DFT results

Crystal, System, Method, Remark, Result
SiH3SiH2SiH2 adsorbed on Si-terminated IrSi(011) (axes b < a < c) precovered with 4.4 PF3 per nm², 1.57 nm² of surface per periodic cell, rev-vdW-DF2, this method missed its lab check on clean surfaces, formation energy (against SiH4(g) and H2(g)) -0.65 eV
Sc(CH3NCH2)(N(CH3)2) adsorbed on Sc/Si-terminated ScSi(010) (axes c < a < b), -, rev-vdW-DF2, this method missed its lab check, "formation energy (against Sc(s), CH4(g), NH3(g) and H2(g)) 0.95 eV"